DFT results

tetragonal SrTiO3 in I4/mcm, Cd on Ti's site, net spin 1 μB at charge +1 and 0 μB at charge 0, in a metastable form at charge 0
functional: HISS
remark: depends on the cell's size; may include a distortion of the host itself; such values missed their lab check
effective phonon energy (charge +1, along the +1/0 configuration coordinate): 31 meV
relaxation energy (charge 0, from the geometry of charge +1): 1.68 eV
Huang Rhys factor (charge 0, from the geometry of charge +1): 49
effective phonon energy (charge 0, along the +1/0 configuration coordinate): 30 meV
emission width at 0 K (electron capture at charge +1): 0.63 eV

baddeleyite-type hafnium oxide, V_O–Ba_Hf, on O bonded to 3 Hf at 2.08 Å on average, magnetization 1 μB per cell at charge +1 and 0 μB per cell at charge 0
functional: HSE06
remark: one charge is never the lowest (negative U); such values missed their lab check
effective phonon energy (charge +1, along the +1/0 configuration coordinate): 29 meV
relaxation energy (charge 0, from the geometry of charge +1): 1.41 eV
Huang Rhys factor (charge 0, from the geometry of charge +1): 39
effective phonon energy (charge 0, along the +1/0 configuration coordinate): 32 meV
emission width at 0 K (electron capture at charge +1): 0.59 eV

β-silicon nitride in P63/m, no. 176, V_N–C_Si, on N bonded to 3 Si at 1.73 Å on average, magnetization 1 μB per cell at charge +2 and 0 μB per cell at charge +1
functional: r²SCAN
remark: one charge is never the lowest (negative U); one charge would lose its carrier to a band; such values missed their lab check
effective phonon energy (charge +2, along the +2/+1 configuration coordinate): 33 meV
relaxation energy (charge +1, from the geometry of charge +2): 1.63 eV
Huang Rhys factor (charge +1, from the geometry of charge +2): 32
effective phonon energy (charge +1, along the +2/+1 configuration coordinate): 46 meV
emission width at 0 K (electron capture at charge +2): 0.65 eV

rutile SnO2 in P42/mnm, Al on Sn's site, net spin 2 μB at charge +1 and 1 μB at charge 0
functional: HSE06
remark: such values missed their lab check
effective phonon energy (charge +1, along the +1/0 configuration coordinate): 27 meV
relaxation energy (charge 0, from the geometry of charge +1): 1.10 eV
Huang Rhys factor (charge 0, from the geometry of charge +1): 30
effective phonon energy (charge 0, along the +1/0 configuration coordinate): 31 meV
emission width at 0 K (electron capture at charge +1): 0.43 eV

anatase TiO2 in I41/amd, Co on Ti's site, net spin 3 μB at charge +2 and 2 μB at charge +1, in a metastable form at charge +2
functional: HSE06
remark: the same atoms are lower as another defect; such values missed their lab check
effective phonon energy (charge +2, along the +2/+1 configuration coordinate): 35 meV
relaxation energy (charge +1, from the geometry of charge +2): 1.06 eV
Huang Rhys factor (charge +1, from the geometry of charge +2): 24
effective phonon energy (charge +1, along the +2/+1 configuration coordinate): 39 meV
emission width at 0 K (electron capture at charge +2): 0.53 eV

gallium nitride, H_i–F_i, N↑ − N↓ equivalent to 1 μB at q = +1 and 0 μB at q = 0, higher-lying local minimum at q = 0
functional: HISS
remark: the same atoms are lower as another defect; such values missed their lab check
effective phonon energy (charge +1, along the +1/0 configuration coordinate): 38 meV
relaxation energy (charge 0, from the geometry of charge +1): 2.20 eV
Huang Rhys factor (charge 0, from the geometry of charge +1): 43
effective phonon energy (charge 0, along the +1/0 configuration coordinate): 49 meV
emission width at 0 K (electron capture at charge +1): 0.38 eV

silicon, Zn_Si–Se_Si, total magnetic moment 1 μB for q = +1 and 0 μB for q = 0
functional: HSE06
remark: such values missed their lab check
effective phonon energy (charge +1, along the +1/0 configuration coordinate): 24 meV
relaxation energy (charge 0, from the geometry of charge +1): 0.14 eV
Huang Rhys factor (charge 0, from the geometry of charge +1): 5.0
effective phonon energy (charge 0, along the +1/0 configuration coordinate): 28 meV
emission width at 0 K (electron capture at charge +1): 0.15 eV

zinc-blende CdTe in F-43m, As on Te's site, net spin 1 μB at charge 0 and 0 μB at charge -1
functional: DD-r2SCAN
remark: one charge is never the lowest (negative U); such values missed their lab check
effective phonon energy (charge 0, along the 0/-1 configuration coordinate): 6 meV
relaxation energy (charge -1, from the geometry of charge 0): 0.21 eV
Huang Rhys factor (charge -1, from the geometry of charge 0): 18
effective phonon energy (charge -1, along the 0/-1 configuration coordinate): 11 meV
emission width at 0 K (electron capture at charge 0): 0.14 eV

bixbyite indium oxide in Ia-3, no. 206, V_In–Ti_In, In sites with 6 O ligands, mean bond length 2.18 Å, and 6 O ligands, mean bond length 2.19 Å, net spin moment 2 μB when the charge is +2 and 1 μB when it is +1
functional: HSE06
remark: the same atoms are lower as another defect; such values missed their lab check
effective phonon energy (charge +2, along the +2/+1 configuration coordinate): 27 meV
relaxation energy (charge +1, from the geometry of charge +2): 1.09 eV
Huang Rhys factor (charge +1, from the geometry of charge +2): 31
effective phonon energy (charge +1, along the +2/+1 configuration coordinate): 31 meV
emission width at 0 K (electron capture at charge +2): 0.48 eV

m-zirconia, point defect Ti_Zr, total magnetic moment 2 μB for q = +2 and 1 μB for q = +1
functional: DD-r2SCAN
remark: the same atoms are lower as another defect; such values missed their lab check
effective phonon energy (charge +2, along the +2/+1 configuration coordinate): 34 meV
relaxation energy (charge +1, from the geometry of charge +2): 1.33 eV
Huang Rhys factor (charge +1, from the geometry of charge +2): 32
effective phonon energy (charge +1, along the +2/+1 configuration coordinate): 37 meV
emission width at 0 K (electron capture at charge +2): 0.58 eV

HfSiO4 in I41/amd, Sc on Hf's site, net spin 2 μB at charge +1 and 1 μB at charge 0
functional: HISS
remark: the same atoms are lower as another defect; such values missed their lab check
effective phonon energy (charge +1, along the +1/0 configuration coordinate): 35 meV
relaxation energy (charge 0, from the geometry of charge +1): 1.55 eV
Huang Rhys factor (charge 0, from the geometry of charge +1): 34
effective phonon energy (charge 0, along the +1/0 configuration coordinate): 40 meV
emission width at 0 K (electron capture at charge +1): 0.60 eV

α-quartz silica, Sn_Si–Al_Si, N↑ − N↓ equivalent to 2 μB at q = +1 and 1 μB at q = 0, higher-lying local minimum at q = 0
functional: HISS
remark: such values missed their lab check
effective phonon energy (charge +1, along the +1/0 configuration coordinate): 28 meV
relaxation energy (charge 0, from the geometry of charge +1): 1.75 eV
Huang Rhys factor (charge 0, from the geometry of charge +1): 44
effective phonon energy (charge 0, along the +1/0 configuration coordinate): 35 meV
emission width at 0 K (electron capture at charge +1): 0.69 eV

beta-gallium oxide, V_Ga–Mg_Ga, Ga sites with 4 O ligands, mean bond length 1.84 Å, and 4 O ligands, mean bond length 1.84 Å, net spin moment 2 μB when the charge is +2 and 1 μB when it is +1
functional: r²SCAN
remark: the same atoms are lower as another defect; one charge would lose its carrier to a band; such values missed their lab check
effective phonon energy (charge +2, along the +2/+1 configuration coordinate): 32 meV
relaxation energy (charge +1, from the geometry of charge +2): 1.09 eV
Huang Rhys factor (charge +1, from the geometry of charge +2): 24
effective phonon energy (charge +1, along the +2/+1 configuration coordinate): 39 meV
emission width at 0 K (electron capture at charge +2): 0.51 eV

θ-alumina, point defect Mg_Al, on Al bonded to 6 O at 1.93 Å on average, magnetization 2 μB per cell at charge +1 and 1 μB per cell at charge 0
functional: HSE06
remark: such values missed their lab check
effective phonon energy (charge +1, along the +1/0 configuration coordinate): 50 meV
relaxation energy (charge 0, from the geometry of charge +1): 1.18 eV
Huang Rhys factor (charge 0, from the geometry of charge +1): 17
effective phonon energy (charge 0, along the +1/0 configuration coordinate): 61 meV